DFT results

HSE06 hybrid DFT gives NbRuTi2 (P4/mmm, no. 123) a density of states within about 0.2 eV of the Fermi energy of 0.679 states/eV per atom and an avg. Fermi velocity v_F of 4.561 10⁵ m/s.

optB88-vdW gives Al5CuTi2 (Cmmm, no. 65) a density of states within about 0.2 eV of the Fermi energy of 0.343 states/eV per atom.

r2SCAN meta-GGA gives Al2GaP2Sb (Cm, no. 8) a ρ_calc of 3.691 g/cc, a mean nearest-neighbour distance of 2.413 angstrom, an a-axis lattice constant of 13.34 angstrom, a b-axis lattice constant of 4.023 angstrom, a cell length c of 5.694 angstrom and a β (conventional cell) of 115.2 degrees.

mBJ gives AlGaN2 (P-4m2, no. 115) (at 7.5 GPa) a calculated direct gap E_g,dir of 4.063 eV.

PET-OMat-S (machine-learned potential) predicts that BaCaZnSn (F-43m) has a lowest zone-center optical phonon frequency (negative if imaginary) of 59.53 cm⁻¹.

r2SCAN meta-GGA gives BaFScSi (P4/nmm, no. 129) (+1.5% biaxial strain in the (100) plane) (remark: without LO-TO splitting) a top zone-centre optical mode of 315 cm⁻¹.

HISS gives Fe2Ni2Al (R-3m) a density of states within about 0.2 eV of the Fermi energy of 0.323 states/eV per atom, a spin polarisation near the Fermi level of -23.56 % and a maximum atom-resolved spin moment of 3.246 μB.

PET-MAD-S 1.6 (machine-learned potential) predicts that Br6LiNaSn2 (R3, no. 146) has a Voigt–Reuss–Hill shear modulus of 3.41 GPa, a VRH Young's modulus of 8.61 GPa, an elastic stiffness constant C11 of 15.09 GPa, an elastic stiffness constant C12 of 7.53 GPa, an elastic stiffness constant C13 of 2.90 GPa and an elastic stiffness constant C33 of 6.11 GPa.

HSE06 hybrid DFT gives BaSb2O6 (P4/mmm) (remark: doubtful) a calculated direct gap E_g,dir of 1.043 eV.

TPSS predicts that Ge2La (I41/amd, no. 141) (on the lattice of LaSi2) has a density of states within about 0.2 eV of the Fermi energy of 0.453 states/eV per atom.

r2SCAN meta-GGA gives As2Ga3InP2 (Pm, no. 6) a ⟨d⟩ from the As site to its 4 NNs of 2.498 angstrom.

PET-OMat-S (machine-learned potential) predicts that Sn2Pb2S3Se (Cm) has a formation energy from the elements of -0.49 eV per atom.

PBEsol+DMFT predicts that Al4HfO10Ti (Amm2, no. 38) has a long-time d-shell moment in the paramagnet (maximum over sites) of 0.000 μB and a maximum short-time (τ = 0) d-shell moment of 1.171 μB.

HSE06 hybrid DFT gives Ga2In3P4Sb (Cm, no. 8) a calculated E_gap of 1.18 eV.

OFR2 gives CsRbWF6 (P3m1) a calculated E_gap of 0.00 eV.

SCAN gives AgCu (Pm-3m) (on the lattice of PdCu) a density of states within about 0.2 eV of the Fermi energy of 0.257 states/eV per atom and an avg. Fermi velocity v_F of 13.62 10⁵ m/s.

PET-OMAD-S (machine-learned potential) predicts that Mg3Pd2Sc3Si (P-62m, no. 189) (remark: doubtful: it relaxed to a cell whose proportions differ from the given one's by over 8%; without LO-TO splitting) has a top zone-centre optical mode of 355 cm⁻¹.

r2SCAN meta-GGA predicts that CuGaZn (P4/nmm, no. 129) has a c-axis resistivity scaling figure of merit (ρ_0λ) of 9.327 10⁻¹⁶ Ω m².

LDA+SOC gives CdPt5 (P4/mmm, no. 123) (remark: doubtful: it includes the strain energy of another functional's geometry) a formation energy from the elements of -0.07 eV per atom.

BEEF-vdW predicts that Ba3S4Sb2Te2 (R-3m, no. 166) has a formation energy from the elements of -1.29 eV per atom.

DFT (PBEsol) predicts that AlCd4GaPd2 (P-6m2, no. 187) has a density of states within about 0.2 eV of the Fermi energy of 0.222 states/eV per atom, a Voigt–Reuss–Hill shear modulus of 47.68 GPa, a VRH Young's modulus of 124.1 GPa, an elastic stiffness constant C11 of 174.2 GPa, an elastic stiffness constant C12 of 87.30 GPa and an elastic stiffness constant C13 of 62.61 GPa.

DFT (PBEsol) predicts that BaMgSr4 (P4/mmm, no. 123) has a mean atomic volume of 47.8 Å3/atom.

r2SCAN meta-GGA predicts that AuCa2Pt5Y4 (I4/mmm, no. 139) has a ρ_calc of 10.34 g/cc, a mean nearest-neighbour distance of 2.978 angstrom, an a-axis lattice constant of 4.943 angstrom, a cell length c of 21.15 angstrom, an average distance from Au to its 13 nearest neighbors of 3.213 angstrom and an average distance from Pt to its 13 nearest neighbors of 3.200 angstrom.

WC predicts that AlGaO4Rb2 (I-4, no. 82) has a formation energy from the elements of -2.33 eV per atom.